Computed values

Q: What does scalar-relativistic r²SCAN give for a pair of neutral Na and Ta atoms in vacuum (spin treatment: unrestricted, state: lowest found)?
A: The number of unpaired electrons (n$_{α}$ − n$_{β}$) at r = 1.2 Å is 4, the number of unpaired electrons (n$_{α}$ − n$_{β}$) at r = 1.3 Å is 4, the number of unpaired electrons (n$_{α}$ − n$_{β}$) at r = 1.4 Å is 4, the number of unpaired electrons (n$_{α}$ − n$_{β}$) at r = 1.5 Å is 4, the number of unpaired electrons (n$_{α}$ − n$_{β}$) at r = 1.6 Å is 4 and the number of unpaired electrons (n$_{α}$ − n$_{β}$) at r = 1.8 Å is 4.

Task: estimate the optB88-vdW//rev-vdW-DF2 result for cyclo[CCH$_{2}$CH$_{2}$CHCH(O)CH$_{2}$CH$_{2}$CH](ads) + O(ads) → cyclo[CCCH$_{2}$CH$_{2}$CH(O)CHCH$_{2}$CH$_{2}$](ads) + OH(ads) on Ir(211) (remark: not checked against measurements).
Answer: reaction energy at infinite separation of the adsorbed species -0.23 eV

Q: What does RPA@r²SCAN on r²SCAN+rVV10 geometries give for Pca2₁ HfO$_{2}$ ((001) film at 0% in-plane biaxial strain, single-domain switching via the tetragonal structure) (remark: not checked against measurements)?
A: The transition-state energy for polarization switching, relative to the initial polar state is 88.2 meV per formula unit.

Q: What does HSE06 on r²SCAN geometries give for a Ga atom (bonded to 4 O; 3.10 Å from the defect) at an O vacancy holding one H (charge -1; as H on metal; the missing O was bonded to 1 In, 1 Ga and 1 Zn; nearest metals Ga at 1.8 Å, Zn at 1.9 Å, In at 2.6 Å, Ga at 2.8 Å and Ga at 3.4 Å) in low-density amorphous structure of InGaZnO$_{4}$ at 5.53 grams per cubic centimetre (remark: such values missed their lab check; a learned potential made the glass; metals trap two of the electrons, and in HSE06 such forms are almost never as stable as charge +1)?
A: The C_Q(⁷¹Ga) is 10.6 MHz.

Task: estimate the HSE06 ΔSCF on r²SCAN+rVV10 geometries result for a C atom (in C9H24HfN3; bonded to 3 H and N; one of 3 alike) of the adsorbed product of the step N-H* + Hf(NEtMe)4 → N-Hf(NEtMe)3* + HNEtMe on NH$_{2}$- and H-passivated Si(100)-2×1 (one of each per dimer, NH$_{2}$ lining one side of the row and H the other) (0.85 nm⁻² coverage) (remark: its lab check passed, but had no case like this; the product may have lower forms).
Answer: carbon 1s ionisation energy referred to the adsorbate-free surface's vacuum level after calibration against a single measured line 289.66 eV

Q: What does PBEsol ΔSCF on r²SCAN+rVV10 geometries give for a C atom (bonded to 3 H and N; one of 2 alike) of intact adsorbed HNMe2 on adsorbate-free Rh (111) facet (1.01 nm⁻² coverage) (remark: its lab check passed, but had no case like this)?
A: The Fermi-referenced C 1s XPS binding energy calibrated to a single measured peak is 285.40 eV.

Task: estimate the r²SCAN-D4//ωB97X-D3(BJ) result for the gas-phase dissociative electron attachment e⁻ + SiCpCl2 → SiCpCl⁻ (rearranged) + Cl (remark: not checked against measurements).
Answer: thermodynamic threshold energy at 0 K 2.10 eV

Task: estimate the HSE06 on r²SCAN geometries result for a Zn atom (bonded to 5 O; to 6 O without the defect; 2.62 Å from the defect) at an O vacancy holding one H (charge -1; as H on metal; the missing O was bonded to 1 In and 3 Zn; nearest metals Ga at 1.5 Å, In at 1.8 Å, Zn at 2.5 Å, Zn at 2.6 Å and Zn at 3.3 Å) in amorphous In-Ga-Zn oxide (In:Ga:Zn = 1:1:4) (remark: such values missed their lab check; a learned potential made the glass; metals trap two of the electrons, and in HSE06 such forms are almost never as stable as charge +1).
Answer: C_Q(⁶⁷Zn) 20.0 MHz

Task: estimate the r²SCAN+rVV10 result for the etch step CH3F(g) → CH3 (on 1 N) + F (on 1 Si) (CH3F breaking its C-F bond) on bare β-Si3N4(0001) (1.50 nm² cell) (remark: the surface is metastable, as it has a lower form; charges from the smooth valence density).
Answer: summed Bader partial charge of the atoms supplied by the gas (transition state) -0.25 e and q$_{Bader}$ summed over the atoms from the gas (adsorbed product state) -0.42 e

Task: estimate the DFT (r2SCAN) result for an O atom (bonded to 1 Ga and 2 Zn; 2.59 Å from the defect) at interstitial H (charge -1; as a hydroxyl; nearest metals Ga at 2.3 Å, Zn at 2.5 Å, Zn at 2.8 Å, Zn at 2.9 Å and Zn at 3.0 Å) in Ga-Zn-O in the amorphous phase (Ga:Zn at. ratio 1:1) (remark: not checked against measurements; a learned potential made the glass; metals trap two of the electrons, and in HSE06 such forms are almost never as stable as charge +1; includes a lasting rearrangement of the glass; without the cell's charged background, about 0.2 eV higher per unit of positive charge; with the core hole its sign may differ).
Answer: initial-state O 1s core-level shift (CLS) from the mean O binding energy in the defect-free film -0.09 eV and initial-state O 1s core-level binding energy shift relative to the same atom in the defect-free structure 0.33 eV

Q: What does CCSD(T)//ωB97X-D3(BJ) give for the gas-phase dissociative ionization e⁻ + VO(OiPr) → V(OiPr)⁺ + O + 2 e⁻ (remark: not checked against measurements; some of this molecule's thresholds have a large triples correction)?
A: The thermodynamic threshold energy at 0 K is 12.95 eV.

Q: What does r²SCAN+rVV10 give for tetragonal (P42/nmc) Hf0.5Zr0.5O2 with Mg on 3.12% of the cation sites and compensating vacancies on 1.56% of the O sites (clamped to the polar phase's (001) plane at -1% biaxial strain, in its own lowest orientation, one quasi-random Zr16Hf15MgO63 cell)?
A: The mean atomic charge of Mg from Bader analysis is 1.77 e, the mean atomic charge of Hf from Bader analysis is 2.73 e, the mean atomic charge of Zr from Bader analysis is 2.69 e and the mean atomic charge of O from Bader analysis is -1.36 e.

Q: What does optB88-vdW on rev-vdW-DF2 geometries give for an ordered monolayer of the carboxylic acid C12H24O3 (R-COOH → RCOO* + ½ H2, R = 11-hydroxyundecyl) on Ru(0001) (clean surface) (Γ = 4.54 molecules nm⁻², 2/cell) (remark: not checked against measurements; noisy by about 0.05 eV)?
A: The substrate work function before coating is 5.32 eV.

Task: estimate the r²SCAN + one-dimensional multiphonon theory with HSE06 coupling result for P on Al's site in alpha-Al2O3 [R-3c] (net spin 0 μB at charge -2 and 1 μB at charge -3) (remark: one charge is never the lowest (negative U); such values missed their lab check badly, and real capture can be far faster).
Answer: direct NMP electron capture cross section, 300 K, charge state -2 1.4e-23 cm²

Task: estimate the DFT (r2SCAN) result for a Zn atom (bonded to 4 O; 3.90 Å from the defect) (the lower in shift of 2 such) at an O vacancy holding one H (charge -1; as H on metal; the missing O was bonded to 1 In and 3 Zn; nearest metals Zn at 1.5 Å, Zn at 2.0 Å, Zn at 2.1 Å, In at 2.1 Å and In at 3.5 Å) in In-Zn-O in the amorphous phase (In:Zn at. ratio 1:3) (remark: not checked against measurements; a learned potential made the glass; it may ionize in a larger cell; metals trap two of the electrons, and in HSE06 such forms are almost never as stable as charge +1; without the cell's charged background, about 0.2 eV higher per unit of positive charge; with the core hole its sign may differ).
Answer: initial-state Zn 1s core-level shift (CLS) from the mean Zn binding energy in the defect-free film -0.26 eV and initial-state Zn 1s core-level binding energy shift relative to the same atom in the defect-free structure -0.06 eV

Q: What does scalar-relativistic r²SCAN give for a pair of neutral Mo and Ag atoms in vacuum (lowest-energy electronic solution found, classical scattering integral over the repulsive part of the pair potential, Mo impact on Ag at rest, energy as E$_{lab}$) (remark: not checked against measurements)?
A: The nuclear contribution to the stopping cross section at 189 eV is 458 eV Å², the nuclear contribution to the stopping cross section at 567 eV is 881 eV Å², the nuclear contribution to the stopping cross section at 1890 eV is 1700 eV Å² and the nuclear contribution to the stopping cross section at 5669 eV is 2770 eV Å².